Computed values

Formula & Symmetry & Method & low-frequency dielectric constant & lab value \\
\hline
Ba₄PtS₃ & Pm3̄m, No. 221 & r2SCAN & 14.6 & - \\
CaLuO(BO3) & P21/m & r2SCAN & 14.1 & - \\
Ba₂PbZrO₆ & R3̄, No. 148 & r2SCAN & 30.9 & - \\
vacancy-ordered double perovskite Rb2TeCl6 & Fm-3m & r2SCAN+rVV10 & 7.5 & - \\
InMoO4 & C2/m & r2SCAN+rVV10 & 65.7 & - \\
Bi₂OS₂ & P4/nmm, No. 129 & r2SCAN+rVV10 & 134.9 & - \\
3R-CuRhO₂ & - & r2SCAN & 11.3 & - \\
Rb₃LuGe₃O₉ & P2₁2₁2₁, No. 19 & r2SCAN & 7.3 & - \\
thallous oxide & R3̄m, No. 166 & r2SCAN+rVV10 & 27.0 & - \\
ferroelectric sodium nitrite & - & r2SCAN & 4.5 & static permittivity 8 (single crystal, 300 K, largest value) \\
ThAu2P2 & P-3m1 & r2SCAN & 38.9 & - \\
CaMg₂SbN & P4/mmm, No. 123 & r2SCAN & 46.6 & - \\
KCuTe₂ & P4/mbm, No. 127 & r2SCAN+rVV10 & 14.6 & - \\
PbI2 & Pmmn & r2SCAN+rVV10 & 16.9 & PbI2 (P-3m1): static permittivity 20.8 \\
Sc₂ZrO₅ & P1̄, No. 2 & r2SCAN & 23.0 & - \\
P2SeS2 & C2 & r2SCAN+rVV10 & 7.8 & - \\
Li₃BeAsS & P4/nmm, No. 129 & r2SCAN & 21.2 & - \\
Li₁₀Sc₃TeBr₁₇ & I4̄c2, No. 120 & r2SCAN & 12.6 & - \\
La₄Bi₂S₉ & Pnma, No. 62 & r2SCAN+rVV10 & 26.2 & - \\
K₂TaSbO₆ & R3̄m, No. 166 & r2SCAN & 26.5 & - \\
LiCd2BrCl4 & R3m & r2SCAN+D4 & 7.2 & - \\
tetragonal lanthanum orthovanadate & I4₁/amd, No. 141 & r2SCAN & 12.0 & - \\
sodium orthotantalate & I4̄3m, No. 217 & r2SCAN & 10.8 & - \\
caesium hexafluoroplatinate(IV) & P3̄m1, No. 164 & r2SCAN & 5.7 & - \\